DFT results

[optB88-vdW//rev-vdW-DF2] reaction Ir(CH2CHCHCH2)(Cp)* → Ir(CH2CHCCH2)(Cp)* + H* on Ir(111) precovered with 7.4 O per nm², 1.61 nm² cell (remark: the same calculation in rev-vdW-DF2 missed its lab check on clean surfaces' barriers; any barrier to entering the layer is left out): TS energy vs. gas-phase reactant = -0.68 eV
[optB88-vdW//rev-vdW-DF2] the reaction CH3CH2OH* → CH2CH2OH* + H* on Ru(0001) precovered with 2.0 CH2CHCHCH2 per nm², 1.02 nm² cell (remark: the same calculation in rev-vdW-DF2 missed its lab check on clean surfaces' barriers; any barrier to entering the layer is left out): TS energy vs. gas-phase reactant = 0.15 eV
[rev-vdW-DF2] reaction Ni(Me-amd)2* → Ni(Me-amd)* + Me-amd* on Al/Ni-terminated NiAl(110) precovered with 7.3 CH3 per nm², 1.64 nm² cell, Me-amd: N,N'-dimethylacetamidinate (remark: this method missed its lab check on clean surfaces' barriers; any barrier to entering the layer is left out): TS energy vs. gas-phase reactant = -0.68 eV
[rev-vdW-DF2] reaction MoCp(CO)2(NO)* → Mo(cyclo[CCHCHCHCH])(CO)2(NO)* + H* on Mo(321) precovered with 1.8 (Cp) per nm², 1.67 nm² cell (remark: this method missed its lab check on clean surfaces' barriers): TS energy vs. gas-phase reactant = -4.72 eV, ETS(covered) − ETS(clean), both relative to the gas phase = 0.41 eV